DFT results

crystal  space group  system  functional  result
C8H6N2O2Te4  P-1, No. 2  -3% (010) biaxial strain  r2SCAN+D3(BJ)  density of states within about 0.4 eV of the Fermi level 0.084 states/eV per atom; energy relative to the unstrained cell 3.677 meV/atom; mean in-plane stress, positive in tension -1.511 GPa
Hf5Ge3  P6_3/mcm, No. 193  at 8 GPa  r2SCAN meta-GGA  density of states within about 0.4 eV of the Fermi level 0.429 states/eV per atom
Cd6SnSSe6  R3m  -  r2SCAN meta-GGA  density of states within about 0.4 eV of the Fermi level 0.086 states/eV per atom; shear modulus (Hill average) 30.81 GPa; Young's modulus (Hill average) 80.38 GPa; elastic constant C11 108.5 GPa; elastic constant C12 48.42 GPa; elastic constant C13 48.81 GPa
Ag3AuIn8  P422, No. 89  -  DFT (PBEsol)  density of states within about 0.4 eV of the Fermi level 0.358 states/eV per atom
Ca2GaTe4  P2_1/m, No. 11  keeping the Ba2GaTe4 lattice  DFT (PBEsol)  density of states within about 0.4 eV of the Fermi level 0.102 states/eV per atom
CaPdGa  P2_1/c, No. 14  +3% biaxial (100) strain at constant perpendicular cell length  HSE06 hybrid DFT  density of states within about 0.4 eV of the Fermi level 0.316 states/eV per atom
Ta2Cr2AlC3  P63/mmc  -  DFT (PBEsol)  density of states within about 0.4 eV of the Fermi level 0.514 states/eV per atom; spin polarisation near the Fermi level 6.58 %; largest spin moment on one atom 0.699 μB
Nb2Pt3S4Se6  P3m1, No. 156  -  HSE06+D3(BJ)  density of states within about 0.4 eV of the Fermi level 0.248 states/eV per atom
Ta2TiNb12  I4/m, No. 87  under uniaxial strain of -2.25% in the [001] direction, other dimensions fixed  r2SCAN meta-GGA  density of states within about 0.4 eV of the Fermi level 1.351 states/eV per atom; energy relative to the unstrained cell 7.249 meV/atom; uniaxial stress, positive in tension -5.979 GPa
Ba2ScBiO6  P4/mmm  P4/mmm order with 33% unlike pairs  DFT (PBEsol)  density of states within about 0.4 eV of the Fermi level 0.200 states/eV per atom; energy relative to the Fm-3m order 57.89 meV/atom
Co5CuAg6  Cmmm, No. 65  -  HSE06 hybrid DFT  density of states within about 0.4 eV of the Fermi level 0.273 states/eV per atom; spin polarisation near the Fermi level -16.12 %; largest spin moment on one atom 2.414 μB
ordered SrAu5Al0.5Ga0.5  P-4m2, No. 115  -  v2-sregTM  density of states within about 0.4 eV of the Fermi level 0.340 states/eV per atom